Simulation summary

| Compound | Case | Functional | Remark | Result |
|---|---|---|---|---|
| Ta(CH3)3(NH)Cl2* → Ta(CH3)3Cl2* + NH* on the N-terminated ε-TaN(10-11) surface | - | harmonic transition-state theory on r2SCAN+rVV10//rev-vdW-DF2 | the same calculation in rev-vdW-DF2 missed its lab check on barriers; no saddle, and the path may rise further | log10 k_fwd (s⁻¹) at 200 °C -8.3; log10 k_fwd (s⁻¹) at 300 °C -4.5; log10 k_fwd (s⁻¹) at 400 °C -1.9; log10 of the site-normalized backward rate constant in s⁻¹ at unit coverages, 300 °C -15.0 |
| reaction CH* → C* + H* on Si-terminated tetragonal WSi2(112) precovered with 4.8 Cl per nm² | 1.24 nm² surface supercell | harmonic transition-state theory on RPBE//rev-vdW-DF2 | the surface itself rearranges | log10 k_fwd (s⁻¹) at 200 °C -5.3; log10 k_fwd (s⁻¹) at 300 °C -2.0; log10 k_fwd (s⁻¹) at 400 °C 0.3; log10 of the site-normalized backward rate constant in s⁻¹ at unit coverages, 300 °C 8.1 |
| MoI* → Mo* + I* on Si-terminated Mo3Si(110) with 11.8 Si/nm² preadsorbed | 1.35 nm² surface supercell | harmonic transition-state theory on rev-vdW-DF2 | this method missed its lab check on clean surfaces' barriers; the surface itself rearranges; the barrier may be too high, as the path starts above the reactants' lowest state | log10 k_fwd (s⁻¹) at 200 °C 5.5; log10 k_fwd (s⁻¹) at 300 °C 6.7; log10 k_fwd (s⁻¹) at 400 °C 7.5; log10 of the site-normalized backward rate constant in s⁻¹ at unit coverages, 300 °C 9.6 |
| the reaction HBr* → Br* + H* on Si-terminated NbSi2(10-12) precovered with 6.5 Br per nm² | 1.53 nm² cell | harmonic transition-state theory on RPBE//rev-vdW-DF2 | the surface itself rearranges | log10 k_fwd (s⁻¹) at 200 °C 1.2; log10 k_fwd (s⁻¹) at 300 °C 3.1; log10 k_fwd (s⁻¹) at 400 °C 4.5; log10 of the site-normalized backward rate constant in s⁻¹ at unit coverages, 300 °C 3.4; log10 of the reactive sticking probability at 300 °C, assuming no blocking by the layer -11.9 |